Calculated properties

DFT (r2SCAN) predicts that an O atom (bonded to 1 In and 2 Zn; to 2 In and 2 Zn without the defect; 3.18 Å from the defect) at an O vacancy (charge 0; the missing O was bonded to 2 In and 2 Zn; nearest metals In at 1.3 Å, In at 1.8 Å, Zn at 2.3 Å, Zn at 2.7 Å and Ga at 3.5 Å) in non-crystalline In–Ga–Zn oxide with [In]:[Ga]:[Zn] = 2:1:1 (remark: such values missed their lab check; a learned potential made the glass; includes a lasting rearrangement of the glass; the sign means little, as η is near 1) has a quadrupole coupling C_Q of ¹⁷O of 2.96 MHz and a field-gradient asymmetry η of 0.96.

HSE06 on r²SCAN+rVV10 geometries gives antipolar Hf0.5Zr0.5O2 (orthorhombic, Pbca, No. 61) with cation-site occupancies of 6.25% La and 6.25% Ga and a compensating O-site vacancy fraction of 3.12% (no applied stress, one SQS realization with cell contents Hf14Zr14La2Ga2O62) (remark: not checked against measurements) an energy relative to the polar Pca21 phase of -1.0 meV per formula unit.

harmonic transition-state theory on RPBE//rev-vdW-DF2 predicts that the reaction HMe-amd* → Me-amd* + H* on Si-terminated MnP-type RhSi(011) (axes b < a < c) (HMe-amd: N,N'-dimethylacetamidine, Me-amd: N,N'-dimethylacetamidinate) has a log10 of the forward rate constant in s⁻¹ (200 °C) of 3.7, a log10 of the forward rate constant in s⁻¹ (300 °C) of 5.2, a log10 of the forward rate constant in s⁻¹ (400 °C) of 6.2, a log10 of the backward rate constant in s⁻¹ (300 °C, per site at unit coverages) of 4.6 and a log10 of the reaction probability per collision from the gas (300 °C) of -4.0.

transition-state theory on ωB97M-V//r²SCAN+rVV10 predicts that the reaction [C6H6N]* + HfCp(NMe2)3 → NMe2* + [C6H6N]Hf(C5H5)(NMe2)2 (HfCp(NMe2)3 = (cyclopentadienyl)tris(dimethylamido)hafnium) at a full inhibitor layer of aniline (bound by aniline + OH* → C6H6N* + H2O; 4.2 per nm²) on amorphous HfO2 with 6.7 OH/nm² (1.19 nm² slab cell, gas phase at 10 Pa) (remark: not checked against measurements; from a constrained structure, not a true saddle; one patch of a glass that a learned potential made; with estimated vibrations) has a log10 of the rate constant of the reaction from the adsorbed state in s⁻¹ (250 °C) of -25.2.

DFT (LDA) gives a 4-layer-thick WS2 sheet with an AbA-BcB-CaC-AbA stacking arrangement (stacking read from the bottom up, capitals denote anions, electrostatically doped in a symmetric double-gate geometry, carrier temperature 300 K, ions clamped) (remark: not checked against measurements) a share of the carriers on layer 3 from the bottom with 1×10¹³ electrons per cm² of 0.22, a share of the carriers on layer 4 from the bottom with 1×10¹³ electrons per cm² of 0.07, a share of the carriers on layer 1 from the bottom with 3×10¹³ electrons per cm² of 0.33, a share of the carriers on layer 2 from the bottom with 3×10¹³ electrons per cm² of 0.32, a share of the carriers on layer 3 from the bottom with 3×10¹³ electrons per cm² of 0.23 and a share of the carriers on layer 4 from the bottom with 3×10¹³ electrons per cm² of 0.12.

rev-vdW-DF2//r²SCAN+rVV10 gives the reaction Si-H* + SiCl4 → Si-SiCl3* + HCl (ligand exchange on a hydrogen-ended surface) on Si(111), with one H on each top Si atom (1.15 nm² cell) (remark: not checked against measurements) an activation barrier (from the adsorbed state) of 2.43 eV, a transition-state energy (relative to the separated reactants) of 2.12 eV, a reverse barrier (from the adsorbed products) of 1.93 eV and an overall barrier (largest rise from any state to a later one, desorption included) of 2.43 eV.

r²SCAN-D4//ωB97X-D3(BJ) predicts that the gas-phase dissociative electron attachment e⁻ + SnHEt2 → SnEt2⁻ + H (remark: not checked against measurements) has a thermochemical threshold energy at 0 K of 1.11 eV.

DFT (r2SCAN) predicts that Si at the coincidence interface of Ir(111) with Si-terminated 3C-SiC(111) (interfacial solute density of one atom per 0.77 nm², 4:3 surface cells in coincidence at 30°, SiC side strained by 1.9% and 1.9%) (remark: this method missed its lab check; an idealized interface, with no sites tried inside the SiC; the conductor would break within itself first) has a Rice-Wang change in the work of separation per solute atom (negative if embrittling) (solute on the Ir fracture surface) of -0.31 eV and a change in the work of separation per area (solute on the Ir fracture surface) of -0.06 J/m².

DFT (PBEsol) gives F at the coincidence interface of Ru(0001) with Ti-terminated TiN(111) (one solute atom per 1.01 nm², matched at 16:13 surface cells, rotated by 13.9°, TiN strained by 0.3% and 0.3%) (remark: not checked against measurements; an idealized interface, with no sites tried inside the TiN) a segregation energy from a substitutional site in bulk Ru (negative if bound) (most stable site) of -3.62 eV.

harmonic transition-state theory on RPBE//rev-vdW-DF2 predicts that the reaction SiI2* → SiI* + I* on Si-terminated tetragonal MoSi2(112) (remark: a pose with a barely broken bond is lower) has a log10 of the forward rate constant in s⁻¹ (200 °C) of 11.6, a log10 of the forward rate constant in s⁻¹ (300 °C) of 11.7 and a log10 of the forward rate constant in s⁻¹ (400 °C) of 11.8.

PBE0-D3(BJ)//ωB97X-D3(BJ) gives SeO2(OH)2 → SeO2(OH) + OH (gas phase) (remark: not checked against measurements) a bond dissociation energy at 0 K of 2.68 eV.

DD-r²SCAN predicts that a substitutional oxygen impurity at the nitrogen site complexed with a silicon-on-nitrogen antisite defect (O_N–Si_N) in β-Si3N4 (space group #176) (ground-state configuration in each charge state) (remark: not checked against measurements) has a transition level above valence band (0/-1) of 4.53 eV, a pressure coefficient of the transition level's height above the valence band (0/-1) of 38 meV/GPa and a pressure coefficient of the transition level's depth below the conduction band (0/-1) of -23 meV/GPa.

HSE06 ΔSCF gives a Ga atom (bonded to 4 N at 1.95 to 1.96 Å; 5.8 Å into the Al0.25Ga0.75N from the interface at the metal face (0001) of Al0.25Ga0.75N) in a stack of Al0.25Ga0.75N with SiO2 films on its polar faces (remark: atoms' shifts narrowly missed their lab check; one small model of the interface) a core-level Ga 2p binding-energy shift (relative to the mean line inside the Al0.25Ga0.75N) of 0.00 eV.

ωB97M-V//r²SCAN+rVV10 gives the reaction Al* + 3 F* + 2 CH3OH(g) → Al vacancy + AlF(OCH3)2(g) + 2 HF(g) at a top Al atom (originally bonded to 4 F and 2 O) on amorphous AlOF (rebuilt surface geometry, in-plane cell area 1.39 nm²) (remark: r2SCAN+rVV10 missed its lab check on which materials etch; one site of one small amorphous model) an overall reaction energy per atom removed of 6.36 eV.

DFT (r2SCAN) gives an In atom (bonded to 4 O and 1 H; to 5 O without the defect; 1.86 Å from the defect) at an O vacancy holding two H (charge +2; as one H on metal and a hydroxyl; the missing O was bonded to 2 In and 2 Zn; nearest metals In at 2.0 Å, Zn at 2.1 Å, In at 2.7 Å, Zn at 3.3 Å and Zn at 3.4 Å) in amorphous In-Zn oxide (In:Zn = 2:1) (remark: not checked against measurements; a learned potential made the glass; without the cell's charged background, about 0.2 eV higher per unit of positive charge; with the core hole its sign may differ) an initial-state In 1s binding-energy shift (relative to its element's mean in the defect-free film) of 0.39 eV and an initial-state In 1s binding-energy shift (relative to the same atom without the defect) of 0.21 eV.

r²SCAN-D4//PBE0-D3(BJ) predicts that the gas-phase reaction PH2(NH2) → PH + NH3 (remark: not checked against measurements) has a reaction enthalpy at 298 K of 185.1 kJ/mol.

rev-vdW-DF2//r²SCAN+rVV10 predicts that the reaction O-Mo(NMe2)3* + H2O → O-Mo(NMe2)2(OH)* + HNMe2 (co-reactant's ligand exchange; following O-H* + Mo(NMe2)4 → O-Mo(NMe2)3* + HNMe2; the grafted Mo is bonded to one O of the surface) on α-cristobalite SiO2(101) surface with a single-silanol density of 4.9 nm⁻² (1.63 nm² supercell) (remark: not checked against measurements) has an adsorption energy before reaction (negative if bound) of -0.60 eV and a reaction energy (from the separated reactants to the separated products) of 0.18 eV.

HSE06 on r²SCAN geometries predicts that an O atom (bonded to 2 In and 1 Zn; 2.67 Å from the defect) at an O vacancy (charge 0; the missing O was bonded to 3 In and 1 Zn; nearest metals In at 1.5 Å, In at 2.0 Å, Zn at 2.8 Å, In at 2.8 Å and In at 3.3 Å) in low-density a-InGaZnO4 model with ρ = 5.24 g·cm⁻³ (remark: such values missed their lab check; a learned potential made the glass) has a quadrupole coupling C_Q of ¹⁷O of 5.47 MHz.

optB88-vdW//rev-vdW-DF2 predicts that the reaction BF2* → BF* + F* on W(110) (remark: the same calculation in rev-vdW-DF2 missed its lab check) has an activation barrier from the adsorbed reactant of 0.32 eV.

RPBE on rescaled PBEsol geometries predicts that a (113) slab of Ni1 Si2 (structure: fluorite (C1), reconstruction: none, vicinal to: (111), terrace termination: full Si-Ni-Si layer, edge termination: third lowest in PBEsol energy at mid-range μ, least coordinated atom: Ni (CN 4), Si deficiency relative to bulk and terraces: 1 per period) (remark: not checked against measurements) has a work function of 4.26 eV.

rev-vdW-DF2 predicts that an ordered monolayer of the alkene C20H40 (Ge-H* + R-CH=CH2 → Ge-CH2CH2R*, R = octadecyl) on Ge(100)-(2×1):H with one H per dimer Ge (1-molecule cell, 3.13 molecules/nm²) has a number of gauche bonds in the tails of 0 per cell, a mean number of bonds to the surface of 1 per molecule and a bond length from the molecule's C to the surface's Ge of 2.00 Å.

rev-vdW-DF2 predicts that SiBr2 adsorbed on Si-terminated C54-TiSi2(111) (remark: this method missed its lab check; some starts fell apart, so it may be short-lived) has an adsorption energy (negative if bound) of -2.04 eV and a formation energy (against HBr(g), SiH4(g) and H2(g)) of -2.26 eV.

r²SCAN with semicore states gives an In atom (bonded to 6 O at 2.10 to 2.47 Å) in indium gallium oxide (amorphous, 1 In per 1 Ga) (defect-free quenched configuration #1) (remark: such values missed their lab check, which had only other elements; a learned potential made the glass; the sign means little, as η is near 1) a quadrupole coupling C_Q of ¹¹⁵In of 169 MHz.

r²SCAN on HSE06 geometries predicts that a vacancy of C next to interstitial H in 4H-SiC (space group P63mc) (4H polytype, charge 0, spin 1/2, on the quasi-cubic site of C, about Cs symmetry, nucleus: C with 4 Si at 1.88 to 1.90 Å, 1.9 Å from the atom with the most spin) (remark: in a test radical the isotropic part was over 25% off the all-electron value) has an isotropic ¹³C hyperfine coupling a of 35.0 MHz and an axial ¹³C hyperfine coupling b (A∥ = a + 2b) of 4.32 MHz.